| Crystal | Space group | System | measured | Theory | Remark | Result |
|---|---|---|---|---|---|---|
| wolframite-type NiMoO4 | P2/c | Ti substituting for Mo, 1 in 8 | - | r2SCAN+rVV10 | not the ground state | total spin moment per cell 14 μ_B; largest atomic spin magnetic moment 1.601 μ_B |
| vacancy-ordered double perovskite Rb2SnCl6 | Fm-3m | - | a = 10.12 Å (K2PtCl6 type (J11)) | r2SCAN | - | calculated density 3.162 g/cm3; mean nearest-neighbor separation 2.704 Å; a 10.18 Å; average distance between each Cl atom and its closest neighbour 2.448 Å |
| Ir5Cr | Amm2, No. 38 | (110) slab, 4.6 Å thick film | - | PBEsol | doubtful | electronic density of states near the Fermi level (within about 0.2 eV) 1.165 states/eV per atom; near-EF spin polarization -0.89 %; largest atomic spin magnetic moment 1.580 μ_B |
| Li6Ni2Ag | C2/m | - | - | HSE06 | - | electronic density of states near the Fermi level (within about 0.4 eV) 0.246 states/eV per atom |
| Pd3Co5 | P3m1, No. 156 | (11-20) slab, 6.5 Å thick film | - | HSE06 | - | theoretical band gap 0.00 eV |
| LuHOSe | P2_1/m, No. 11 | (010) slab, 3.9 Å thick film | - | MACE-MPA-0+D3(BJ) (machine-learned potential) | - | surface energy σ 0.79 J m⁻² |
| CoRuSrAs2 | I-4m2, No. 119 | neutral missing Sr atom, pure-element reservoirs, 25-atom supercell | - | BEEF-vdW | - | ΔEf 2.24 eV |
| BaSrAg2AsSb | Imm2 | - | - | BEEF-vdW | - | electronic density of states near the Fermi level (within about 0.4 eV) 0.092 states/eV per atom |
| GaCrTa6 | Pm-3, No. 200 | - | - | HSE06 | - | magnetic moment 0.11 μB per atom |
| LiZnCl3 | - | neutral Cl vacancy (2-fold site) in a sheet, 40-atom cell | - | HISS | doubtful | E_vac − E_CBM 4.60 eV |
| Ni | Fm-3m, No. 225 | neutral Ni self-interstitial, pure-element reservoirs, 27-atom supercell | - | PET-OMat-S (machine-learned potential) | - | ΔEf 5.66 eV |
| InZn2Au2 | P4/mbm, No. 127 | (100) slab, 7.8 Å thick film | - | SG4 | - | electronic density of states near the Fermi level (within about 0.2 eV) 0.353 states/eV per atom |
| ZrLa2SrO6 | R3, No. 146 | neutral missing La atom (site 1 of 2), 70-atom host supercell | - | HSE06 | - | theoretical widest gap in the density of states around EF 3.144 eV; theoretical gap between the highest occupied and lowest unoccupied levels 2.448 eV; total spin moment per cell 3 μ_B; largest atomic spin magnetic moment 0.623 μ_B |
| Zr2CuAl5 | Pbam | Hf substituting for Zr, 1 in 8 | - | PBEsol | - | electronic density of states near the Fermi level (within about 0.4 eV) 0.271 states/eV per atom |
| Cu6Ni2Ru5Co | Amm2, No. 38 | - | - | PBEsol | - | electronic density of states near the Fermi level (within about 0.4 eV) 1.003 states/eV per atom; mixing energy relative to Co3NiCu3 and Ru3NiCu3 in the I4mm structure 9.138 meV atom⁻¹ |
| CdCN2 | I-42d, No. 122 | - | - | r2SCAN+D3(BJ) | doubtful: it includes the strain energy of another functional's geometry | ΔEf 0.00 eV atom⁻¹ |